Crystal, System, Theory, Remark, Result
"Si0.5Ge0.5(100)-(2×1), with one H on each dimer atom, then modified (added HF: 3.3 per nm²)", "recoil ejection of SiF3 from the surface, kick along the outward normal to the group SiF3 as a whole, which has 1 Si-Ge bond to the surface and whose Si lies 1.40 Å below the highest atom, 1.22 nm² cell at 0 K", HSE06 on r²SCAN geometries, not checked against measurements, neutral SiF₃ removal energy at frozen geometry 2.98 eV
"HCl-modified H-Si(111) (originally one H on each top Si, 5.2 HCl/nm² added)", "recoil ejection of Cl from the surface, primary knock-on atom Cl in the topmost position, 1 Cl–Si bond to the slab, directed along the normal toward vacuum, 1.15 nm² cell, 0 K", RPBE on r²SCAN geometries, the same calculation in r2SCAN missed its lab check on differences between elements' cohesive energies, single-point removal energy of neutral Cl with no geometry optimization 4.21 eV